Calculated properties

r2SCAN meta-GGA gives an In atom (neighbours O at 2.12, 2.14, 2.16, 2.19, 2.27 and 2.34 Å; nearest metal Zn at 2.89 Å; 4.63 Å from the defect) at an O vacancy holding one H (charge 0; as H on metal; the missing O was bonded to 1 In, 1 Ga and 1 Zn; nearest metals Zn at 1.7 Å, In at 2.1 Å, Ga at 2.5 Å, Zn at 3.2 Å and Zn at 3.5 Å) in amorphous InGaZnO4 (cooled at 270 K/ps) (remark: not checked against measurements; a learned potential made the glass; this method's Ga and In couplings were 30 to 70% too small in two measured radicals; the isotropic part lacks core polarization; this form is never the stable one in HSE06) an isotropic hyperfine constant A$_{iso}$ of ¹¹⁵In of 56.6 MHz, a principal ¹¹⁵In hyperfine coupling constant of least magnitude of 56.0 MHz, an intermediate-magnitude principal value of the ¹¹⁵In hyperfine tensor of 56.3 MHz and a ¹¹⁵In hyperfine coupling tensor principal component (largest in magnitude) of 57.5 MHz.